crystal & symmetry & functional & mean screening shift of the Ni 2p3/2 core level [eV] \\
\hline
NiZnSb & F$\bar{4}$3m & r2SCAN & 0.06 \\